{"compound": "Li₅Nb₆O₁₈", "space_group": "P1", "system": "(011̄) slab", "method": "r²SCAN", "remark": "may be polar", "surface energy γ [J m⁻²]": 0.81}
{"compound": "SrSc2O4", "space_group": "Pnma", "system": "(101) surface", "method": "r²SCAN", "surface energy γ [J m⁻²]": 1.47}
{"compound": "ScAgGe", "space_group": "P-62m", "system": "(20-21) surface", "method": "r²SCAN", "surface energy γ [J m⁻²]": 1.29}
{"compound": "Si₄V₃Zr₂", "space_group": "Pnma", "system": "(011) slab", "method": "r²SCAN", "surface energy γ [J m⁻²]": 2.35}